Computed values

We ran r2SCAN+D3(BJ) on ordered WS0.5Se1.5 (#12) (under biaxial strain of +1% in the (100) plane) and found that its longest Se–neighbour distance in the first coordination sphere is 2.546 Å and its ε⊥ (normal to the (100) plane) is -0.389 %.